First-principles data

MACE-MPA-0 (machine-learned potential) predicts that neutral P_Cl in Ba₂PCl (R3̄m) (28-atom supercell, referenced to the pure elements) has an energy of formation of 2.9 eV.
r²SCAN gives neutral Ge_Nb in NbGe₃ (Pm3̄n) (supercell size: 32 atoms) a DOS within ~0.4 eV of EF of 0.754 states/eV per atom.